Simulation summary

Within r2SCAN+rVV10, orthorhombic Ba5Al2S8 (Cmce) is found to have an E(VB) − E(VB−1) of 0.00 eV.

Within r2SCAN, hexagonal Ti6BSe2 (P-62m) is found to have an imaginary part of the interband dielectric function at 0.5 eV of 66, an imaginary part of the interband dielectric function at 0.75 eV of 41, an imaginary part of the interband dielectric function at 1 eV of 34, an imaginary part of the interband dielectric function at 1.25 eV of 37, an imaginary part of the interband dielectric function at 1.5 eV of 32 and an imaginary part of the interband dielectric function at 2 eV of 26.

Within r2SCAN, orthorhombic V2WPd (Cmmm) (remark: With all its spins parallel, the crystal lies 7.4 meV per spin above this order in r2SCAN, which is far less than in the model. So its spins don't follow the model, and none of these values can be relied on) is found to have a site-averaged V spin moment (incl. induced contributions) of 1.03 μB.

orthorhombic CaC2 (Immm) was studied in r2SCAN, where its E_f equals -0.1 eV atom⁻¹. Measurements on CaC2 (α) find a formation enthalpy of -62.8 kJ/mol (298 K).

rhombohedral MgMnSc2O6 (R-3) was studied in r2SCAN+SOC, where its magnetic anisotropy constant K equals -0.055 MJ/m³, its magneto-crystalline anisotropy energy E_MCA equals -0.036 meV per magnetic atom and its magnetic polarization J (spin only) equals 0.33 T.

monoclinic Ca2Zn2Ge (C2/m) was studied in r2SCAN, where its EFG V_zz (Ge) equals -1.86 ×10²¹ V/m², its asymmetry parameter η of the Ge EFG tensor equals 0.78, its abs(C_Q) for Ge equals 8.80 MHz and its maximum germanium nuclear quadrupole resonance (NQR) frequency equals 1.39 MHz.

Within r2SCAN, tetragonal Nb3Pd2Cu (P4/mmm) is found to have a ρλ product along the least favorable axis of 12.8 ×10⁻¹⁶ Ω m².

hexagonal AgTa4S8 (P63/mmc) was studied in r2SCAN, where its σ_abs/V for a small spherical nanoparticle in water at λ = 400–700 nm equals 4.7 μm²/μm³ and its σ_abs/V for a small spherical nanoparticle in water at λ = 700–1350 nm equals 9.0 μm²/μm³.

Within r2SCAN+rVV10, orthorhombic FrGdCuS3 (Cmcm) is found to have a saturation magnetization of 0.43 T and a spin polarisation at the Fermi level of 100 %.

Within r2SCAN, Sr2CaAu (Pnma) is found to have an EFG V_zz (Sr) of 2.71 ×10²¹ V/m², an asymmetry parameter η of the Sr EFG tensor of 0.64, an abs(C_Q) for Sr of 20.0 MHz, a maximum strontium nuclear quadrupole resonance (NQR) frequency of 3.21 MHz, an EFG V_zz (Ca) of -2.48 ×10²¹ V/m² and an asymmetry parameter η of the Ca EFG tensor of 0.13.

Ta2NbSb (P42/mmc) was studied in r2SCAN, where its mean net atomic charge of Ta from Bader analysis equals 0.32 e, its mean net atomic charge of Nb from Bader analysis equals 0.45 e and its mean net atomic charge of Sb from Bader analysis equals -1.09 e.

Sc4AuGeC (Cmcm) was studied in r2SCAN, where its ρλ product along the least favorable axis equals 68.7 ×10⁻¹⁶ Ω m².

Within r2SCAN, monoclinic CuAuSe4 (P2/c) is found to have an imaginary part of the interband dielectric function at 0.5 eV of 1.4, an imaginary part of the interband dielectric function at 0.75 eV of 17, an imaginary part of the interband dielectric function at 1 eV of 24, an imaginary part of the interband dielectric function at 1.25 eV of 23, an imaginary part of the interband dielectric function at 1.5 eV of 17 and an imaginary part of the interband dielectric function at 2 eV of 12.

Zr2MnGa (P4/mmm) was studied in r2SCAN, where its Drude plasma frequency equals 2.89 eV, its square root of the mean-square Fermi velocity equals 3.26 ×10⁵ m/s, its product of resistivity and mean free path equals 22.2 ×10⁻¹⁶ Ω m², its smallest principal plasma frequency equals 1.62 eV, its maximum Drude plasma frequency equals 3.35 eV and its ρλ product along the best axis equals 16.9 ×10⁻¹⁶ Ω m².

orthorhombic CsHgPuSe3 (Cmcm) was studied in r2SCAN+rVV10, where its absolute value of the spin moment μ_S at the Pu site (SOC included) equals 4.69 μB and its total spin magnetic moment with spin-orbit coupling equals 4.86 μB per formula unit.

Within r2SCAN, orthorhombic Y2RuZn2 (Immm) is found to have a σ_abs/V for a small spherical nanoparticle in water at λ = 400–700 nm of 16 μm²/μm³ and a σ_abs/V for a small spherical nanoparticle in water at λ = 700–1350 nm of 6.6 μm²/μm³.

Within r2SCAN+U, monoclinic Li2NiMn2TiO8 (C2/m) is found to have a magnetic moment per atom of 0.0 μB/atom.

orthorhombic Sr4Au3Al (Pmm2) was studied in r2SCAN, where its mean net atomic charge of Sr from Bader analysis equals 1.31 e, its mean net atomic charge of Au from Bader analysis equals -1.66 e and its mean net atomic charge of Al from Bader analysis equals -0.29 e.

La3PtIn (C2/m) was studied in r2SCAN, where its mean net atomic charge of La from Bader analysis equals 1.18 e, its mean net atomic charge of Pt from Bader analysis equals -1.98 e and its mean net atomic charge of In from Bader analysis equals -1.56 e.

Sc4InN3 (P63/mmc) was studied in r2SCAN, where its G-modulus equals 105 GPa, its tensile modulus equals 252 GPa, its Poisson's ratio equals 0.21, its calculated density equals 4.93 g/cm3, its bulk modulus of elasticity equals 143 GPa and its A^U equals 0.07.

Within r2SCAN+rVV10, monoclinic FrAlSe2 (C2/c) is found to have a hole eff. mass (2° from c) of 1.1 mₑ and a hole effective mass at 2° from the normal to the bc plane of 1.4 mₑ.

Within r2SCAN+rVV10, orthorhombic Cs2NbTe3 (Cmcm) is found to have an atomic volume of 43 Å³/atom.

tetragonal CoNi2Rh9 (P4/mmm) was studied in r2SCAN, where its saturation magnetization equals 0.67 T and its spin polarisation at the Fermi level equals -32 %.

Within r2SCAN, rhombohedral NiIr (R-3m) is found to have an atomic volume of 13 Å³/atom.